DFT results

the reaction Al(CH3CH(CH2)CH3)2* + CuCl* → Al(CH3CH(CH2)CH3)2Cl* + Cu* on Al/Cu-terminated η2-CuAl(001) (axes b < c < a) | rev-vdW-DF2 | Cu-Cl distance in the transition state (breaking bond) 2.48 Å | Al-Cl distance in the transition state (forming bond) 3.15 Å | magnitude of the transition state's imaginary frequency (rigid slab) 46 cm-1 | net Bader charge on the adsorbate in the transition state -0.94 e | zero-point correction to the forward barrier -0.01 eV